adsorbate-free Cu(111), C atom (bonded to 3 H and N; one of 2 alike) of intact adsorbed Me2NNH2, surface coverage 1.14 nm⁻² / r²SCAN ΔSCF on r²SCAN+rVV10 geometries (remark: its lab check passed, but had no case like this; the hole is probably overscreened in this small cell) / C 1s BE (vs. EF, one-point calibration to experiment) 286.36 eV
adsorbate-free Mo(110), C atom (in C6H6N; bonded to H and 2 C, and to Mo of the surface; C-C 1.43 to 1.46 Å, C-surface Mo 2.25 Å; one of 2 alike) of the adsorbed product of the step aniline → NHPh* + H* (aniline dissociates at a bond to H), surface coverage 0.89 nm⁻² / RPBE ΔSCF on r²SCAN+rVV10 geometries (remark: its lab check passed, but had no case like this; the product may have lower forms) / C 1s BE (vs. EF, one-point calibration to experiment) 283.96 eV
bare Si(100), with buckled dimers (p(2×2)), C atom (in C2H6ClSi; bonded to 3 H and Si; one of 2 alike) of reacted SiMe2Cl2 (split into C2H6ClSi (on Si) and Cl (on Si)), coverage 0.85 per nm² / r²SCAN ΔSCF on r²SCAN+rVV10 geometries (remark: its lab check passed, but had no case like this; other products may be lower) / C 1s core-level binding energy (CLBE, from the surface's pre-adsorption vacuum level, aligned to one measured peak) 289.27 eV
Ir(111), with a quarter layer of O in fcc hollows (2×2), C atom (bonded to H, C and N, and to O of the surface) of intact adsorbed pyrrole, coverage 0.98 per nm² / RPBE ΔSCF on r²SCAN+rVV10 geometries (remark: its lab check passed, but had no case like this; a bond of the surface opens) / C 1s BE (vs. EF, one-point calibration to experiment) 286.38 eV